When the reaction 1/2 F2(g) → F(surface) on initially bare Al(110), after adsorbing 6.7 F per nm² (0.90 nm² cell) is calculated with r2SCAN+rVV10 (remark: this method missed its lab check; a rebuilt layer, which a real surface needn't reach), the mean reaction energy (from zero up to this coverage) is -4.81 eV and the mean reaction energy (from 4.4 per nm² up to this coverage) is -4.99 eV.
When the reaction 1/2 F2(g) → F(surface) on InP(110) surface carrying 16.3 adsorbed fluorine atoms per nm², with no adsorbates beforehand (1.47 nm² cell) is calculated with HSE06//r2SCAN+rVV10 (remark: r2SCAN+rVV10 missed its lab check on metals; a rebuilt layer, which a real surface needn't reach), the mean reaction energy (from zero up to this coverage) is -3.33 eV and the mean reaction energy (from 12.2 per nm² up to this coverage) is -3.26 eV.
When the reaction NH2(surface) + 1/2 F2(g) → F(surface) + 1/2 N2(g) + H2(g) on β-Si<sub>3</sub>N<sub>4</sub>(0001) (6.0 NH<sub>2</sub>/nm², 6.0 NH/nm²) after F substitution of 2.0 NH<sub>2</sub>/nm² (1.50 nm² cell) is calculated with HSE06//r2SCAN+rVV10 (remark: not checked against measurements), the mean reaction energy (from zero up to this coverage) is -2.90 eV.
When the reaction 1/2 S2(g) → S(surface) on Cu(111) surface carrying 13.7 adsorbed sulfur atoms per nm², with no termination before adsorption (0.66 nm² cell) is calculated with rev-vdW-DF2//r2SCAN+rVV10 (remark: r2SCAN+rVV10 missed its lab check; a rebuilt layer, which a real surface needn't reach), the mean reaction energy (from zero up to this coverage) is -1.49 eV and the mean reaction energy (from 9.1 per nm² up to this coverage) is -1.16 eV.
When the reaction Br(g) → Br(surface) on initially bare Si(100), with buckled dimers (p(2×2)), after adsorbing 8.5 Br per nm² (1.18 nm² cell) is calculated with r2SCAN+rVV10 (remark: this method missed its lab check on metals; a rebuilt layer, which a real surface needn't reach), the mean reaction energy (from zero up to this coverage) is -3.18 eV.
When the reaction O(surface) + F2(g) → 2 F(surface) + 1/2 O2(g) on rearranged form of fluorinated β-Ga2O3(010), with terminal F and bridging F, after replacing 4.4 O per nm² by 2 F each (1.37 nm² cell) is calculated with RPBE//r2SCAN+rVV10 (remark: not checked against measurements; a rebuilt layer, which a real surface needn't reach), the mean reaction energy (from zero up to this coverage) is -3.70 eV.
When the reaction NH2(surface) + 1/2 Cl2(g) → Cl(surface) + 1/2 N2(g) + H2(g) on rearranged form of α-cristobalite SiO2(101) with NH2, after replacing 3.7 NH2 per nm² by Cl (1.63 nm² cell) is calculated with r2SCAN+rVV10 (remark: not checked against measurements; the surface is metastable, as it has a lower form), the mean reaction energy (from zero up to this coverage) is -0.25 eV.
When the reaction OH(surface) + 1/2 Br2(g) → Br(surface) + 1/2 O2(g) + 1/2 H2(g) on hydroxylated monoclinic HfO<sub>2</sub> (-111) slab, 2.3 terminal OH and 2.3 bridging OH per nm², 0.8 OH per nm² replaced by Br (1.31 nm² cell) is calculated with rev-vdW-DF2//r2SCAN+rVV10 (remark: not checked against measurements), the mean reaction energy (from zero up to this coverage) is 1.46 eV.
We ran RPBE//r2SCAN+rVV10 on the reaction O(surface) + Br2(g) → 2 Br(surface) + 1/2 O2(g) on anatase-phase TiO<sub>2</sub>(101) slab, bare at the start, after O → 2 Br replacement at 1.7 O sites per nm² (1.16 nm² cell) (remark: not checked against measurements) and found that its mean reaction energy (from zero up to this coverage) is 1.08 eV.
When the reaction 1/2 O2(g) → O(surface) on W(110) surface carrying 28.3 adsorbed oxygen atoms per nm², with no termination before adsorption (0.85 nm² cell) is calculated with r2SCAN+rVV10 (remark: this method missed its lab check; a rebuilt layer, which a real surface needn't reach), the mean reaction energy (from zero up to this coverage) is -3.51 eV and the mean reaction energy (from 21.2 per nm² up to this coverage) is -3.08 eV.
We ran rev-vdW-DF2//r2SCAN+rVV10 on the reaction HCl(g) → HCl(surface, split or whole) on Si0.5Ge0.5(100)-(2×1), with one H on each dimer atom, after adsorbing 3.3 HCl per nm² (1.23 nm² cell) (remark: r2SCAN+rVV10 missed its lab check on metals; a rebuilt layer, which a real surface needn't reach; one random arrangement of the alloy) and found that its mean reaction energy (from zero up to this coverage) is -0.76 eV and its mean reaction energy (from 2.4 per nm² up to this coverage) is -0.63 eV.
When the reaction OH(surface) + HCl(g) → Cl(surface) + H2O(g) on AlN(10-10), with one OH on each top Al and one H on each top N, after replacing 4.3 OH per nm² by Cl (0.93 nm² cell) is calculated with HSE06//r2SCAN+rVV10 (remark: not checked against measurements; the starting surface has a lower form), the mean reaction energy (from zero up to this coverage) is -0.10 eV and the mean reaction energy (from 2.2 per nm² up to this coverage) is -0.04 eV.
When the reaction 1/2 Br2(g) → Br(surface) on bare buckled-dimer Ge(100), p(2×2) cell, following bromine adsorption to 12.5 × 10¹⁴ cm⁻² (1.28 nm² cell) is calculated with HSE06//r2SCAN+rVV10 (remark: r2SCAN+rVV10 missed its lab check on metals; a rebuilt layer, which a real surface needn't reach), the mean reaction energy (from zero up to this coverage) is -1.23 eV and the mean reaction energy (from 9.4 per nm² up to this coverage) is -0.92 eV.
When the reaction O(surface) + 2 HBr(g) → 2 Br(surface) + H2O(g) on originally adsorbate-free amorphous InGaZnO<sub>4</sub> following oxygen-to-bromine exchange (1.7 O removed per nm², 2 Br added per O removed) (1.16 nm² cell) is calculated with RPBE//r2SCAN+rVV10 (remark: not checked against measurements; one patch of a glass that a learned potential made), the mean reaction energy (from zero up to this coverage) is -2.35 eV and the mean reaction energy (from 0.9 per nm² up to this coverage) is -2.13 eV.
We ran r2SCAN+rVV10 on the reaction O(surface) + 2 HBr(g) → 2 Br(surface) + H2O(g) on initially bare wurtzite-structure ZnO(10-10) in which each of 6.0 O per nm² has been replaced by 2 Br (1.34 nm² cell) (remark: not checked against measurements) and found that its mean reaction energy (from zero up to this coverage) is -2.28 eV and its mean reaction energy (from 4.5 per nm² up to this coverage) is -1.49 eV.
When the reaction O(surface) + 2 HCl(g) → 2 Cl(surface) + H2O(g) on originally adsorbate-free amorphous Al<sub>2</sub>O<sub>3</sub> following oxygen-to-chlorine exchange (2.7 O removed per nm², 2 Cl added per O removed) (1.11 nm² cell) is calculated with HSE06//r2SCAN+rVV10 (remark: not checked against measurements; a rebuilt layer, which a real surface needn't reach; one patch of a glass that a learned potential made), the mean reaction energy (from zero up to this coverage) is -1.34 eV and the mean reaction energy (from 0.9 per nm² up to this coverage) is -1.02 eV.